DFT results

NbOClBr2 [C2] by r2SCAN (remark: doubtful: it includes the strain energy of another functional's geometry) → E_f -1.70 eV atom⁻¹
rhombohedral InB₄NAs₄ [R3m] by r2SCAN → E_f -0.13 eV atom⁻¹
Mg2Hg3OTe4 [R3m] by MACE-MPA-0 (machine-learned potential) → E_f -0.41 eV atom⁻¹
monoclinic Cs₅F₄Br [C2/m] by PBEsol → E_f -2.48 eV atom⁻¹
orthorhombic In₄S₄TeSe [Imm2] by r2SCAN → E_f -0.69 eV atom⁻¹
Fe2Zn3 [P-3m1] by PBEsol → E_f 0.19 eV atom⁻¹
SrLi2SiSSe3 [Cm] by r2SCAN → E_f -1.44 eV atom⁻¹
W3Cu [Immm] by HSE06 (remark: doubtful: it includes the strain energy of another functional's geometry) → E_f 0.43 eV atom⁻¹